DFT results

P-3m1 HfS2(0001) on I-4 InPS4(100) by r2SCAN+rVV10 with HSE06 band edges -> E_v(film) - E_v(substrate) 0.628 eV, E_c(film) - E_c(substrate) -0.992 eV
cubic La2Hf2O7 (110) covered by cubic YNiBi (110) by r2SCAN+rVV10 with HSE06 band edges -> E_v(film) - E_v(substrate) 4.71 eV, E_c(film) - E_c(substrate) -0.979 eV
Pnma Sr3SiO(010) on P3221 SiO2(01-11), fit 2 by r2SCAN+rVV10 with HSE06 band edges -> E_v(film) - E_v(substrate) 6.15 eV, E_c(film) - E_c(substrate) -1.03 eV
monoclinic Bi2In4S9 (001) covered by cubic AlP (110), lattice match 2 by r2SCAN+rVV10 with HSE06 band edges -> E_v(film) - E_v(substrate) 0.200 eV, E_c(film) - E_c(substrate) 0.161 eV
trigonal CdAs2O6 (10-10) covered by cubic CaSe (100), lattice match 2 by r2SCAN+rVV10 with HSE06 band edges -> E_v(film) - E_v(substrate) 3.32 eV, E_c(film) - E_c(substrate) 1.95 eV
zinc-blende AlSb (110) covered by hexagonal BN (0001) by r2SCAN+rVV10 with HSE06 band edges -> E_v(film) - E_v(substrate) -1.72 eV, E_c(film) - E_c(substrate) 2.25 eV
monoclinic MgWO4 (010) covered by tetragonal HgCdTe2 (100) [zincblende (110)], lattice match 2 by r2SCAN+rVV10 with HSE06 band edges -> E_v(film) - E_v(substrate) 2.60 eV, E_c(film) - E_c(substrate) -1.78 eV
tetragonal SrHCl (001) covered by hexagonal CuAlO2 (10-10) by r2SCAN+rVV10 with HSE06 band edges -> E_v(film) - E_v(substrate) 0.927 eV, E_c(film) - E_c(substrate) -0.611 eV
hexagonal MoTe2 (0001) covered by hexagonal SrIn2P2 (0001) by r2SCAN+rVV10 with HSE06 band edges -> E_v(film) - E_v(substrate) 0.577 eV, E_c(film) - E_c(substrate) 0.371 eV
I41/a SrMoO4(001) on P4/nmm LaCuOS(001) by r2SCAN+rVV10 with HSE06 band edges -> E_v(film) - E_v(substrate) -3.54 eV, E_c(film) - E_c(substrate) -1.22 eV
hexagonal WS2 (0001) covered by rhombohedral ZnPtF6 (01-12) by r2SCAN+rVV10 with HSE06 band edges -> E_v(film) - E_v(substrate) -3.56 eV, E_c(film) - E_c(substrate) -0.801 eV
trigonal HfS2 (0001) covered by spinel ZnAl2S4 (111) by r2SCAN+rVV10 with HSE06 band edges -> E_v(film) - E_v(substrate) 0.936 eV, E_c(film) - E_c(substrate) 2.50 eV